We ran DFT (PBE) on Ba$_2$CoNiTe$_4$ (P4mm, tetragonal) and found that its magnetization M is 0.1 μB/atom.
We ran DFT (PBEsol) on Ti$_2$NbWCo$_8$ (Pmm2, orthorhombic) (-1% isotropic strain within the (010) plane) (remark: doubtful) and found that its magnetization M is 0.1 μB/atom.
We ran r2SCAN+rVV10 on hcp Ni (P6$_3$/mmc, hexagonal) and found that its magnetization M is 0.7 μB/atom. Experiment gives Ni (Fm-3m) a saturation moment per atom of 0.62 μB (0 K).
When Co$_2$Pd$_2$Mn (R3m, rhombohedral) (-2.4% isotropic strain within the (0001) plane) is calculated with DFT (PBEsol) (remark: doubtful), the magnetization M is 1.4 μB/atom.
When FePd6Au (P4/mmm) (+0.5% biaxial strain in the (110) plane) is calculated with DFT (PBEsol), the magnetization M is 0.6 μB/atom.
When Hf$_2$CrN$_3$ (P-3m1, trigonal) is calculated with DFT (PBEsol) (remark: not the ground state), the magnetization M is 0.3 μB/atom.
We ran DFT (PBEsol) on Ru$_2$PtNi (P4/mmm, tetragonal) (lattice fixed to that of Fe$_2$PtNi) and found that its magnetization M is 0.0 μB/atom.
When CrHfCN (Cm, monoclinic) is calculated with DFT (PBE), the magnetization M is 0.0 μB/atom.